Calculated properties

Within DFT (PBEsol), a nanosheet of HfZrS₂Te₂ is found to have a work function of 5.00 eV. Sc at the Y position (ScY) in trigonal YNiIn [P31m] (substitution level 1/9) was studied in r2SCAN meta-GGA, where its density of states within about 0.4 eV of the Fermi level equals 0.677 states/eV per atom. Sb substituting for Sn in NiAs-type SnCu [P63/mmc] (1 in 16) was studied in MACE-MPA-0 (machine-learned potential), where its substitution energy equals -0.02 eV. Within HISS, L12 PtNi₃ is found to have a net magnetic moment of 0.70 μB/atom. As measured, it has a saturation moment per atom of 0.38 μB (Cu3Au type (L1_2), ordered, annealed, ordered; extrapolated to 0 K).